First-principles data

Formula, System, Functional, Remark, Lower limit of log10 of the uptake rate on Cu(111) over that on Ta2O5 (150 °C), Lower limit of log10 of the uptake rate on Cu(111) over that on Ta2O5 (350 °C), Upper limit of log10 of the uptake rate on Cu(111) over that on Ta2O5 (150 °C), Upper limit of log10 of the uptake rate on Cu(111) over that on Ta2O5 (350 °C)
clean Cu(111) surface versus an a-Ta2O5 surface with 4.7 OH groups per nm², "initial uptake of HfCl4 after the inhibitor 3-hexyne (100 Pa; a layer with a one-molecule gap in each cell wherever it stays), precursor at 10 Pa", transition-state theory on rev-vdW-DF2//r2SCAN+rVV10 (no better than guessing on published processes), "this method missed its lab check on sticking probabilities; first steps on ideal surfaces, not a film's selectivity; one patch of a glass that a learned potential made; the limits are for a further step that takes 1 s or no time; the slab has a lower form; this approach missed its lab check on selectivity; uptake on Ta2O5 may be too high", -8.8, -11.1, 0.0, -0.1